First-principles data

We ran PBEsol on TaV3O8 (space group R-3) and found that its single-crystal elastic constant C13 is 253.1 GPa, its single-crystal elastic constant C33 is 273.5 GPa, its single-crystal elastic constant C44 is 116.9 GPa, its maximum site-projected spin moment is 1.145 Bohr magnetons, its isotropic Poisson ratio (VRH) is 0.368 and its longitudinal wave velocity of the polycrystalline aggregate is 7.418 km s⁻¹.
We ran PBEsol on rhombohedral BiInK2I6 (space group R3, No. 146) and found that its single-crystal elastic constant C13 is 11.51 GPa, its single-crystal elastic constant C33 is 14.40 GPa, its single-crystal elastic constant C44 is 7.28 GPa, its isotropic Poisson ratio (VRH) is 0.360, its longitudinal wave velocity of the polycrystalline aggregate is 2.120 km s⁻¹ and its speed of sound (shear waves, polycrystal) is 0.992 km s⁻¹.